DFT results

* Mg-Ni-Ir compound MgNi14Ir [Amm2, no. 38]: r2SCAN NN Ni–Ni separation 2.45 Å, nearest-neighbour Mg–Ni distance 2.50 Å, nearest-neighbour Ni–Ir distance 2.50 Å